Computed values

1. Ca2Pt4Zn3Ga [P-4m2], neutral Pt vacancy (site 2 of 3), 30-atom cell, from the pure elements: PET-OMat-S (machine-learned potential) E_form 1.44 eV
2. ordered TiNiCuIn0.5Al0.5 [P-4m2, tetragonal], point defect V(Ti)^{0} (14-fold site), 32-atom cell, from the pure elements: r²SCAN E_form 2.18 eV
3. ordered PtSe0.25S1.75 [Pm, monoclinic]: rev-vdW-DF2 (remark: doubtful) electron effective mass 0.47 m_e
4. Au2SnBi(100) [Pmmn, orthorhombic], 6.6 Å film: HSE density of electronic states g(E) within roughly 0.2 eV on either side of the Fermi level 0.457 states/eV per atom
5. La2Ag3Cu2 [C2/m, monoclinic]: r²SCAN lattice parameter a 10.21 angstrom, b-axis lattice constant 4.243 angstrom, unit-cell parameter c 6.994 angstrom
6. ScHf4Zn5 [P4/mmm, tetragonal]: HISS calculated bandgap energy 0.00 eV
7. In2Al2BAs3P2 [Cm, monoclinic]: r²SCAN mean atomic volume 21.7 Å3/atom
8. Cd2Hg4Zn6Te3Se9 [Fmm2, orthorhombic]: HSE calculated bandgap energy 1.09 eV
9. YPt2Ge2 [P4/nmm]: r²SCAN formation energy -0.94 eV per atom
10. LaAuS2 [R-3m, rhombohedral], point defect Pt(Au), 1 in 7: GGA-PBEsol total magnetic moment per cell 0.999 Bohr magnetons, largest atomic spin magnetic moment 0.470 Bohr magnetons
11. CaY2Cu [P4/mmm, tetragonal], point defect Li(Cu), 1 in 8: GGA-PBEsol density of electronic states g(E) within roughly 0.4 eV on either side of the Fermi level 1.275 states/eV per atom
12. K2NbCl6 [P4/mnc], neutral Nb vacancy, 36-atom cell, from the pure elements: BEEF-vdW (remark: doubtful: it includes the strain energy of another functional's geometry) E_form 5.15 eV